Computed values

crystal & symmetry & system & method & result \\
\hline
indium phosphide & #216 & Bi_P at the In core of the 90° Shockley partial dislocation, Burgers vector 1/6⟨112⟩, line along ⟨110⟩, glide plane (111), core structure: glide set, with the double-period reconstruction, one defect per 16.7 Å of line & r²SCAN & Bi nearest-neighbour distance at the dislocation core (q = +2) 2.86 angstrom; Löwdin charge on Bi at the dislocation core in charge state +2 -0.03 e; separation between the most favourable binding site and the centre of the dislocation core in charge state +2 0.3 angstrom; excess Voronoi volume of its most stable site in the clean dislocation core, for charge state +2 0.6 % \\
gallium arsenide & #216 & bismuth on the arsenic sublattice at the As core of an undissociated 60° perfect dislocation, Burgers vector 1/2⟨110⟩, line along ⟨110⟩, glide plane (111), core structure: glide set, with a 5/7 ring and a single period, one defect per 16.0 Å of line & r²SCAN & Bi nearest-neighbour distance at the dislocation core (q = 0) 2.67 angstrom; Löwdin charge on Bi at the dislocation core in charge state 0 0.20 e; separation between the most favourable binding site and the centre of the dislocation core in charge state 0 3.5 angstrom; excess Voronoi volume of its most stable site in the clean dislocation core, for charge state 0 9.4 % \\